First-principles data

| compound | symmetry | case | method | result |
|---|---|---|---|---|
| Cl5MoNa2O | #107 | - | PBEsol | ΔE_f -1.4 eV per atom |
| Hf2S3Se3Ta | #8 | - | vdW-DF-C09 | electronic DOS in a window of about ±0.2 eV centered on the Fermi energy 0.334 states/eV per atom |
| ErCoC | P42/mmc | -0.8% uniaxial strain along [100] | PBEsol+DMFT | maximum PM-phase persistent d-shell moment 0.611 μ_B; maximum short-time (τ = 0) d-shell moment 1.533 μ_B; quasiparticle mass renormalization 2.117 |
| C4Hf2ScTi | #10 | - | PET-OMAD-S (machine-learned potential) | ΔE_f -0.8 eV per atom |
| CdCu2GeTe4 | #121 | +1.2% equibiaxial strain in (001) | PET-OMAD-S (machine-learned potential) | cell volume per atom 28 A^3/atom |
| Cs3F6Tb | #225 | - | HSE06+SOC | theoretical energy gap 4.7 eV |
| As3Ga5In3N5 | #25 | - | PBEsol | reflectivity R(λ = 589 nm) 28.44 %; index of refraction at 589 nm 3.209; extinction coefficient k at 589 nm 0.469; extinction coefficient k at 193 nm 2.122 |
| FeNi6Pd2 | #12 | - | BEEF-vdW | theoretical energy gap 0.0 eV |